| Compound | Symmetry | Theory | V/N [A^3/atom] |
|---|---|---|---|
| hexagonal Hg₂Pt₃O₈ | P6₃/mmc | r2SCAN | 14 |